Simulation summary

HSE03 run on GeSi2C3 (Cm), +1% biaxial strain in the (001) plane finished: calculated band gap = 1.02 eV
LDA run on ZnTl2 (I4/mcm) finished: calculated band gap = 0.00 eV
HSE run on FrCsAgAlCl6 (F-43m) finished: calculated band gap = 3.77 eV
HSE run on Ag8Al (I4/mmm) finished: calculated band gap = 0.00 eV
HSE run on BaCu2O2 (I4_1/amd), pressurized to 6 GPa finished: calculated band gap = 2.75 eV
HSE run on α-cristobalite SiO2 (P4_12_12), biaxial ε∥ = +1%, (001) plane finished: calculated band gap = 7.35 eV [measured: unstrained SiO2 (phase not stated): band gap 9.0 eV (300 K)]
HSE run on Hg2ZnSeTe2 (Imm2), pressurized to 3 GPa finished: calculated band gap = 0.52 eV
HSE run on LaMoN3 (Ama2), lattice fixed to that of YMoN3 finished: calculated band gap = 2.11 eV
HISS run on YNi4Sn (Cmmm) finished: calculated band gap = 0.00 eV
HSE run on NbMo2W (P4/mmm) finished: calculated band gap = 0.00 eV
DD-r²SCANH run on AlN (F-43m), at 1.5 GPa finished: calculated band gap = 5.48 eV [measured: AlN (zinc blende, F-43m) at ambient pressure: band gap 5.34 eV (indirect)]
LAK run on InGa4P2As3 (R3m) finished: calculated band gap = 1.48 eV
HSE run on Hf3W3Ge2Si (P-62m) finished: calculated band gap = 0.00 eV
DD-RSH-CAM+SOC run on Zr2SnS3Se3 (P3m1) finished: calculated band gap = 0.70 eV
HSE run on LuScTa2O8 (C2) finished: calculated band gap = 5.53 eV
r²SCAN+D3(BJ) run on In2Si4O11 (P-1) finished: calculated band gap = 2.81 eV
PBE0 run on ordered Mg0.75Hg0.25S (Cmmm) finished: calculated band gap = 1.80 eV
EV93 run on Pb4CdS3Se2 (I4mm), under biaxial strain of +2.25% in the (110) plane, other dimensions fixed finished: calculated band gap = 0.72 eV
HSE run on NaBeAs (P-6m2), lattice fixed to that of NaBeP finished: calculated band gap = 1.02 eV
HSE12 run on ErCoAg (Imma) finished: calculated band gap = 0.00 eV
r²SCAN0 run on Mg2Zn2S3Se (Pm), uniaxially strained by -1.6% along [010] finished: calculated band gap = 4.36 eV
HSE run on Sb3GaN4 (P3m1) finished: calculated band gap = 0.00 eV
DD-RSH-CAM run on AgAuS (P2_1/m) finished: calculated band gap = 1.98 eV
PBEsol+D3(BJ)-ATM run on ordered MgSe0.75Te0.25 (Cm), uniaxial strain ∥ [010]: +1%, transverse dimensions constant finished: calculated band gap = 1.94 eV